DFT results

1. columnar-ordered Y-substituted wurtzite AlN (Y on 8.33% of cation sites, filled columns parallel to the c axis), variable-cell relaxation to zero stress, Al$_{44}$Y$_4$N$_{48}$ supercell: GGA-PBEsol static dielectric constant in the c-plane, strain-clamped 9.07, ε$_{33}$^S (static) 10.60
2. amorphous InGaZnO$_4$ with a low mass density of 5.24 g cm⁻³, Ga atom (bonded to 4 O at 1.79 to 1.91 Å), melt-quench model no. 8, without defects: HSE06 on r2SCAN geometries (remark: such values missed their lab check; a learned potential made the glass) ⁷¹Ga C_Q -23.0 MHz
3. fifth intermediate in the aqueous cleavage of the Si-N bond of Si(NH2)2F-NHSiH3 (a cluster model of silicon nitride) by H3PO4, 4 further explicit waters, etchant at 1 mol/L, associative path; at this point: adduct: ωB97M-V/SMD//B3LYP-D4 WBI of the Si–N bond to the leaving group 0.46, net atomic charge of the silicon centre from intrinsic atomic orbitals 1.81 e, IAO charge on the leaving N -0.92 e
4. CHF$_3$ adsorption on NH$_2$- and H-covered Si(100)-2×1, one NH$_2$ and one H per dimer, all NH$_2$ on the same side of the row, adsorbed without dissociation, 0.85/nm²: r2SCAN+rVV10 distortion energy of the surface on adsorption 0.05 eV, adsorbate deformation energy 0.01 eV, adsorbate-surface interaction energy relative to the deformed fragments -0.34 eV, non-local dispersion part of the adsorption energy -0.13 eV, ΔZPE_ads 0.01 eV, highest harmonic wavenumber of the adsorbate 3113 cm^-1
5. bare Ru(0001) surface, surface Ru atom (bonded to 9 Ru, and to Br of the adsorbate; level with the adsorbate-free surface's top heavy atom; one of 4 alike) beside intact adsorbed TiBr4, adsorbed at an areal density of 0.99/nm²: r2SCAN ΔSCF on r2SCAN+rVV10 geometries (remark: its lab check passed, but had no case like this; partly dissociated, with a bond stretched by over 18%) binding energy of the Ru 3d5/2 photoemission line (zero at the Fermi level, calibrated using one measured line) 279.63 eV, Ru 3d5/2 binding energy shift relative to the substrate peak -0.36 eV, Ru 3d5/2 core-level shift excluding final-state screening, relative to the same line of the substrate -0.30 eV, final-state term of ΔE$_B$(Ru 3d5/2) relative to the substrate peak -0.06 eV
6. BuPO3H2 adsorbed on bare Co(0001), adsorbed without dissociation, 0.68/nm²: r2SCAN+rVV10 Q$_{Bader}$(adsorbate), net -0.06 e, ΔWF on adsorption -0.92 eV, absolute net spin population of the adsorbate from Hirshfeld analysis 0.05 μB
7. amorphous mixed oxide of indium, gallium and zinc in the atomic proportions 4:1:1, hydroxyl's O at interstitial H (charge +1): r2SCAN with a full core hole (remark: such values missed their lab check; a learned potential made the glass; some sites aren't minima in HSE06; some sites include a lasting rearrangement of the glass) O K-edge XAS centroid (528–548 eV, 1 eV broadening, calibrated to the measured ZnO peak), averaged over the 5 sites bonded to 2 In and 1 Zn 539.37 eV, mean O K-edge centroid energy for O bonded to 3 In (5 sites, 528–548 eV window, 1 eV broadening, calibrated against the experimental ZnO peak) 539.29 eV, O K-edge onset shift relative to the same atom without the defect, averaged over 16 sites 1.92 eV, defect-induced shift of the O K-edge XAS onset for the same atom (lowest of 16 sites) 1.11 eV, O K-edge XANES onset shift vs. the same atom without the defect (max of 16 sites) 2.31 eV, standard deviation (1σ) of the O K-edge absorption onset shift over 16 sites 0.36 eV
8. GaN, Ga-on-N antisite, total magnetic moment 2 μB for q = +2 and 3 μB for q = +1: HISS mass-weighted structural difference ΔQ = (Σ m$_i$ ΔR_i²)^½ between charge states +2 and +1 2.89 amu^½ Å, max. atomic displacement, +2/+1 0.29 Å
9. a-HfO$_2$-coated a-InGa$_3$Zn$_2$O$_8$, O atom (bonded to 2 Ga at 1.94 to 2.15 Å, 1 Zn at 1.98 Å and 1 In at 2.21 Å; 2.3 Å from the defect's centre; 4.7 Å into the amorphous InGa3Zn2O8 from the interface) at an O vacancy (charge +2; 4.1 Å into the amorphous InGa3Zn2O8 from the interface) in a stack: HSE06 ΔSCF (remark: atoms' shifts narrowly missed their lab check; one small model of the interface; includes a wider rearrangement of the stack; atoms move off their sites) O 1s core-electron binding energy shift (ΔCEBE), zeroed at the interior average of the amorphous InGa$_3$Zn$_2$O$_8$ film without the defect 1.32 eV
10. HF adsorbed on fluorinated wurtzite ZnO(0001), with 5.6 bridging F per nm², coverage 0.92 per nm², intact: ωB97M-V//r2SCAN+rVV10 (remark: not checked against measurements; the slab has an unscreened polarization field; a bond of the surface opens) adsorption energy E$_{ads}$ (negative = exothermic) -0.90 eV
11. Sc-doped m-Hf$_{0.5}$Zr$_{0.5}$O$_2$ (P21/c), 6.25 cat% Sc, with 1.56% compensating O vacancies, +1% biaxial strain relative to the polar phase's (111) plane, lowest-energy orientation for this phase, one Hf$_{15}$Zr$_{15}$Sc$_2$O$_{63}$ SQS cell: LDA (remark: not checked against measurements) mean static dielectric constant at fixed strain 19.3, static relative permittivity perpendicular to the film plane, strain held fixed, long axis inclined about 55° and twofold axis about 55° to the normal, the normal within the obtuse monoclinic angle 19.9, direction-averaged optical permittivity 5.29, smallest principal static relative permittivity, strain-clamped 17.2, intermediate principal low-frequency dielectric constant at constant strain, ionic plus electronic 19.9, largest eigenvalue of the static dielectric tensor at fixed strain 20.8
12. organosilicate glass (SiCOH) with CH2 as a quarter of its bridges (modelled as Si32C16O48H32), one CO2 molecule, at one cell's bottleneck, in a ring of 9 Si, 1 C and 8 O atoms, centred 2.24 Å from the nearest atom of the undisturbed glass, closest contact O to H 2.08 Å: r2SCAN+rVV10 (remark: not checked against measurements; the glass is a bond-switching model; a lower path may be missing) energy barrier for permeation from the gas phase to the highest saddle point on the most favourable path through the glass 0.83 eV, activation energy for diffusion, from the most stable site to the top of the easiest path through the glass 1.31 eV, ΔZPE (permeation barrier) 0.04 eV